[r2SCAN meta-GGA] Zr3InN (#127): lightness in the CIE L*a*b* color space = 78, CIELAB red-green coordinate a* = -1, colour coordinate b* = 3, colour coordinate C* (CIELAB) = 3
[r2SCAN+rVV10] BiCuTe2 (Pnma): Te 5s-band center vs. VBM (occupied states) = -11.42 eV, 5p orbital population per Te atom (occupied states) = 4.5, Te 5p-band center vs. VBM (occupied states) = -3.03 eV
[r2SCAN+rVV10] Hg2CdGeF6 (#12): hole DOS mass mdh = 6.4 m_e, hole effective density of states (Nv) at 300 K = 4.1e+20 cm^-3, valence-band separation Ev1 − Ev2 = 0.75 eV
[r2SCAN meta-GGA] Ni3CoS4 (#215): 3d orbital population per Ni atom (occupied states) = 8.7, Ni 3d-band center vs. EF (occupied states) = -2.27 eV, 3d orbital population per Co atom (occupied states) = 7.7, Co 3d-band center vs. EF (occupied states) = -3.11 eV, 3p orbital population per S atom (occupied states) = 4.5, S 3p-band center vs. EF (occupied states) = -4.72 eV